{"compound": "zinc-blende GaAs", "space_group": "F-43m", "system": "antisite arsenic on the gallium sublattice adjacent to a magnesium substitutional on gallium, q = +1", "method": "r2SCAN", "Bader charge on a single As atom at 1.5 Å from the defect centre [e]": -0.64, "Bader charge on a single As atom at 2.0 Å from the defect centre [e]": 0.07, "mean net Bader charge of 2 arsenic atoms located 3.2 Å from the center of the defect (algebraically lower of 2 site types there) [e]": -0.94, "q_Bader(As) at 3.2 Å from the defect centre (mean of 2 atoms, higher-valued of 2 distinct sets there) [e]": -0.43, "mean Bader charge on 2 Ga atoms at 3.5 Å from the defect centre [e]": 0.66, "Bader charge of one As atom 4.3 Å from the defect center (lower value of the 2 types at that distance) [e]": -0.93}
{"compound": "bare (111)-oriented platinum surface", "system": "As atom (bonded to 3 Pt of the surface) of reacted AsH3 (split into As (on Pt) and 3 × H (on Pt)), adsorption density 0.94 nm⁻²", "method": "r2SCAN on r2SCAN+rVV10 geometries", "remark": "other products may be lower", "ground-state Bader charge of As [e]": 0.53, "QTAIM charge of As in the presence of the core hole, including the hole's charge [e]": 0.14, "change in adsorbate Bader electron population from the ground state to the core-hole state (overestimates electron transfer)": 1.38}
{"compound": "zinc-blende AlAs", "system": "silicon substitutional on aluminum adjacent to a silicon substitutional on aluminum, charge 0, atom: As with 1 Si at 2.34 Å and 2 Al at 2.46 Å, 2.3 Å from the defect", "method": "r2SCAN", "ground-state Bader charge of As [e]": -1.41, "Δq_Bader(As) relative to the pristine bulk [e]": 0.58}